Simulation summary

| Formula | Space group | System | Theory | Remark | Result |
|---|---|---|---|---|---|
| free-standing wz-AlN(11$\bar{2}$0) (bulk space group P6_3mc, thickness of 10 cation layers) | - | clean film held at -2% biaxial lattice strain | one-shot HSE06 on r²SCAN+rVV10 orbitals and geometries | not checked against measurements | surface formation energy (mean of both faces, relative to the equally strained crystal) 2.57 J/m^2; energy relative to the bulk wurtzite (P63mc) phase without strain 434.8 meV per cation; energy of the equally strained crystal that it was cut from relative to the bulk wurtzite (P63mc) phase without strain 22.9 meV per cation |
| isolated slab with 8 metal-atom layers built from bulk ferroelectric Pca21 HfO$_{2}$ in the (101) orientation | - | polar c axis, 1 O replaced by N on the positive surface and 1 by F on the negative surface per 36 Å² cell | HSE06 on r²SCAN+rVV10 geometries | not checked against measurements | surface formation energy (mean of both faces, relative to the crystal and free HF and NH3 and H2O at 0 K) 1.79 J/m^2; energy relative to the bulk monoclinic (P21/c) phase and free HF and NH3 and H2O at 0 K 581.3 meV per cation; bulk energy of the parent phase with respect to monoclinic P21/c bulk 72.4 meV per cation; energy change from the bare film (per pair of charges put on the faces, taking up HF and NH3 and giving off H2O, negative if favorable) -0.596 eV; vacuum level (VL) offset of the +P face with respect to the −P face -0.73 eV; change in ionization potential relative to the bare film (from the bulk VBM, averaged over both surfaces) 0.46 eV |
| a free-standing (100) film of 6 cation layers cut from polar orthorhombic (Pca21) ZrO2 | - | polar axis c, bare | one-shot HSE06 on r²SCAN+rVV10 orbitals and geometries | not checked against measurements | surface formation energy (mean of both faces) 1.37 J/m^2; excess energy over the monoclinic bulk crystal (space group P21/c) 429.8 meV per cation; bulk energy of the parent phase with respect to monoclinic P21/c bulk 62.4 meV per cation |
| Mo$_{3}$Si | Pm$\bar{3}$n, No. 223 | (110) surface, outer planes as cut: Si2/Mo2/Mo2/Mo2 at depths of 0.0/0.9/1.7/2.6 Å | RPBE//rev-vdW-DF2 | not checked against measurements | surface formation energy (at mid-range chemical potentials) 1.89 J/m^2 |